Compound  Space group  Method  Magnetization M [μ_B/atom]
Fe2Hf2Si2C  C2/m  r²SCAN  0.00
CrMoP  P-62m  r²SCAN  0.00
CuPtRhMn  Pmmm  r²SCAN  0.00
Ni9Cr2Sb  P4/mmm  r²SCAN  0.42